DFT results

- cubic K3Sb (Fm-3m): r2SCAN ρ$_{calc}$ 2.63 g/cm^3, decomposition energy (negative if stable) 15 meV atom⁻¹, E$_{coh}$ per atom 1.82 eV/atom [experiment: density = 2.59 g/cm³ (cubic, X-ray density)]
- Cs$_2$AgMoCl$_6$ (#225): HSE06 calculated VBM–CBM gap 2.79 eV